compound; space group; system; method; ΔV/V [%]
Al2GaPAs2; P3m1; at a pressure of 2 GPa; r2SCAN; -2.335
V2S3; R-3c; at a pressure of 4 GPa; r2SCAN; -2.900
Al3In2As3P2; R3m; at a pressure of 1.5 GPa; r2SCAN; -1.958
InNi2PdSb; P3m1; at a pressure of 5 GPa; r2SCAN; -3.366
GeSi5; I-4m2; at a pressure of 3 GPa; r2SCAN; -2.974
AlInScN3; P3m1; at a pressure of 8 GPa; r2SCAN; -3.342
ZrHf3Ge4Sb4; I4mm; at a pressure of 4 GPa; r2SCAN; -3.416
Pt5W; P-62m; at a pressure of 4.5 GPa; r2SCAN; -1.468
2H-AlCuO2; P63/mmc; at a pressure of 4 GPa; r2SCAN; -2.078
GaInScN3; P3m1; at a pressure of 3 GPa; r2SCAN; -1.383
ordered Hg0.2Zn0.8Te; R3m; at a pressure of 1.5 GPa; HSE06; -3.013
ordered Sn0.75Ge0.25O2; P-4m2; at a pressure of 2.5 GPa; r2SCAN; -1.412
PbO; Pnma; at a pressure of 3 GPa; r2SCAN+rVV10; -7.935
ordered Sc0.5In0.5N; R-3m; at a pressure of 4 GPa; PBEsol; -1.934
ZnCdMgO3; P3m1; at a pressure of 5 GPa; r2SCAN; -3.713
Zn4MgSeTe4; R3m; at a pressure of 4 GPa; r2SCAN; -6.807
Ga6AuLa; P4/mmm; at a pressure of 20 GPa; r2SCAN; -15.03
MgHgS2; R-3m; at 2 GPa; HSE06; -4.360
SrBi2HfO6; R3; at 6 GPa; HSE06; -8.669
TiF; R-3m; at a pressure of 6 GPa; r2SCAN+D3(BJ); -6.617
Zn3BeO4; I-42m; at a pressure of 7.5 GPa; HSE06; -4.154
PtNb2; I4/mcm; at a pressure of 9 GPa; r2SCAN; -3.679
ordered Ge0.5Si0.5C; P-6m2; at a pressure of 6 GPa; r2SCAN+D3(BJ); -12.71
ordered Ga0.4Al0.6N; R3m; at a pressure of 6 GPa; r2SCAN; -2.729